D03 Fe3Ga (Fm-3m, no. 225), Os-on-Fe substitution (Os_Fe) (next to 8 Fe), 1 out of 24 / r²SCAN+rVV10 / substitutional energy 0.8 eV
Sr2CuNi3Sb4 (C222, no. 21), Co-on-Ni substitution (Co_Ni) (5-fold site), 1 out of 9 / PBEsol / substitutional energy 0.4 eV
Ti3WAl2C2 (P3m1, no. 156), Ag-on-Ti substitution (Ag_Ti) (site 2 of 3), 1 out of 12 / MACE-MPA-0 (machine-learned potential) / substitutional energy 3.6 eV
B2 RhAl (Pm-3m, no. 221), Zn-on-Rh substitution (Zn_Rh), 1 out of 32 / PET-OMAD-S (machine-learned potential) / substitutional energy 2.3 eV
ZnGa2SiAs4 (I-42m, no. 121), Ge-on-Ga substitution (Ge_Ga), 1 out of 10 / MACE-MPA-0 (machine-learned potential) / substitutional energy 0.8 eV
Al6NAsSb4 (C2, no. 5), Se-on-Sb substitution (Se_Sb) (site 1 of 4), 1 out of 16 / HSE06 / substitutional energy -1.1 eV
PtAgO2 (P2/m, no. 10), Pd-on-Ag substitution (Pd_Ag) (site 2 of 2), 1 out of 6 / PET-OMat-S (machine-learned potential) / substitutional energy 0.7 eV
Mo5B2P (Fmmm, no. 69), C-on-B substitution (C_B), 1 out of 8 / r2SCAN / substitutional energy 1.8 eV